Calculated properties

SiH3(NiPr2) on clean GaAs(110), molecular adsorption, coverage 0.74 nm⁻²; r²SCAN+rVV10; shortest H_ads–Ga_surf bond distance 1.88 Å; largest Si-H bond length change, adsorbed minus free molecule 0.073 Å; largest Si-N bond length change, adsorbed minus free molecule -0.020 Å